## PtPdSi₂(100) slab (space group Pmn2₁, No. 31), film thickness 5.3 Å
vdW-DF-cx results
work function: 4.66 eV

## Pt₂GeSi(010) slab (space group Pmc2₁, No. 26), film thickness 18.1 Å
PBEsol results
work function: 4.69 eV

## Ti₄VCN₄(001) slab (space group Immm, No. 71), film thickness 14.9 Å
r2SCAN results
work function: 3.22 eV

## HfGa₂(001) slab (space group I4₁/amd, No. 141), film thickness 18.9 Å
vdW-DF-C09 results
work function: 3.86 eV

## nickel germanide (NiGe), slab cut parallel to the (100) plane, roughly 8 Å in thickness, outermost Ge sites occupied by Si
rVV10 results
work function: 4.91 eV

## Nb2MoCN2 (space group P-6m2), (11-20) surface, 7.4 Å film
PBE results
work function: 4.12 eV

## tellurium (Te), slab cut parallel to the (0001) plane, roughly 14 Å in thickness, outermost Te sites occupied by Se
PBEsol results
work function: 5.01 eV

## Co₃Ge₂(11-20) slab (space group P-6m2, No. 187), film thickness 3.9 Å
PBE results
work function: 4.72 eV